Crystal & System & Functional & Remark & log10 γ (reaction probability per gas-phase collision with the surface, no blocking by the layer, 300 °C) \\
\hline
splitting of surface-bound HCOOH into surface-bound CHOH and one O adatom on Mo(321) with C6H5C2H5 preadsorbed at an areal density of 1.2 nm⁻² & 1.67 nm² cell, PhEt: ethylbenzene & harmonic transition-state theory on RPBE//rev-vdW-DF2 & any barrier to entering the layer is left out & -0.1 \\
*CH$_{3}$CH$_{2}$I → *CH$_{2}$CH$_{2}$I + *H on CH$_{2}$CHCH$_{2}$*-precovered Rh(111), 3.0 CH$_{2}$CHCH$_{2}$* nm⁻² & supercell area of 1.01 nm² & harmonic transition-state theory on RPBE//rev-vdW-DF2 & any barrier to entering the layer is left out & -20.8 \\
*IrH(CO)$_{4}$ → *Ir(CO)$_{4}$ + *H on CO*-precovered Ir(111), 5.8 CO* nm⁻² & supercell area of 1.03 nm² & harmonic transition-state theory on RPBE//rev-vdW-DF2 & the layer rearranges into a higher form than its reference, and a lower one may exist; only an estimate, as no saddle converged; may be too fast, as any rise to the separated fragments isn't counted & -8.6 \\
reaction Mo((CH3)3CN)2(N(CH3)2)2* → Mo((CH3)3CN)(N(CH3)2)2* + (CH3)3CN* on Si-terminated tetragonal MoSi2(112) precovered with 2.4 N(CH3)2 per nm² & supercell area of 1.65 nm² & harmonic transition-state theory on RPBE//rev-vdW-DF2 & the surface itself rearranges; the layer rearranges into a higher form than its reference, and a lower one may exist; may be too fast, as any rise to the separated fragments isn't counted & -52.8 \\
conversion of adsorbed Ru(acac)3 into adsorbed Ru(CH$_{3}$C(O)CHC(CH$_{2}$)O)(acac)2 plus adsorbed H on Ru(10-15) covered beforehand with 1.2 acac per nm² & 1.69 nm² cell, acac: acetylacetonate & harmonic transition-state theory on RPBE//rev-vdW-DF2 & may be too fast, as any rise to the separated fragments isn't counted & -24.5 \\
Si$_{2}$Cl$_{6}$* → 2 SiCl$_{3}$* over Si-terminated Mo$_{3}$Si(110) bearing 3.0 CO per nm² & supercell area of 1.35 nm² & harmonic transition-state theory on r²SCAN+rVV10//rev-vdW-DF2 & the same calculation in rev-vdW-DF2 missed its lab check on clean surfaces' barriers; any barrier to entering the layer is left out; DFT didn't follow the whole path; may be too fast, as any rise to the separated fragments isn't counted & -7.2 \\
the reaction CoCp(CO)2* → CoCp(CO)* + CO* on Co/Si-terminated CoSi(100) precovered with 5.1 I per nm² & 1.56 nm² cell & harmonic transition-state theory on RPBE//rev-vdW-DF2 & may be too fast, as any rise to the separated fragments isn't counted & -29.3 \\